{"compound": "ReSrF6", "space_group": "Fm-3m, no. 225", "method": "DFT (r2SCAN)", "density ρ [g cm⁻³]": 3.87, "signed distance to the hull of all other phases (positive above) [meV per atom]": -43, "cohesive energy [eV/atom]": 4.88}